Calculated properties

Crystal; Case; Method; Remark; Intrinsic coercive field from the maximum slope of the switching path, forward [MV/cm]; Ec (intrinsic, max. path slope, backward) [MV/cm]
Pca2₁ Hf0.5Zr0.5O2 with 6.25% Al on cation sites, compensated by vacancies on 1.56% of O sites; (001) film at -2% biaxial strain, one quasi-random Hf15Zr15Al2O63 cell, uniform polarization reversal through the tetragonal structure; DFT-LDA; "the same calculation in r2SCAN+rVV10 missed its lab check; real films switch at far lower fields"; 11.1; 7.1